FeMn (P4/mmm, no. 123) | PBE+rVV10L (remark: doubtful) | near-Fermi-level density of states (DOS, window half-width ≈ 0.2 eV): 1.551 states/eV per atom | average v_F: 3.185 10⁵ m/s | Drude ħω_p (rms average over x, y and z): 6.898 eV | Drude ħω_p (ab-plane component): 6.893 eV | c-axis Drude plasma frequency: 6.908 eV | ρ_0λ averaged over transport directions: 4.341 10⁻¹⁶ Ω m²
MoAg (Cmmm) | AM05 | near-Fermi-level density of states (DOS, window half-width ≈ 0.2 eV): 0.679 states/eV per atom | average v_F: 5.753 10⁵ m/s